First-principles data

Y7CoI12 (space group R-3) by r²SCAN+rVV10 -> formation energy -1.4 eV per atom
Ca4PS2Cl (space group #139) by r²SCAN -> formation energy -2.2 eV per atom
K2PtAs2Se6 (space group #147) by r²SCAN+rVV10 -> formation energy -0.6 eV per atom
Pt(NH3)2(OH)Cl·H2O (space group #14) by r²SCAN+rVV10 -> formation energy -0.7 eV per atom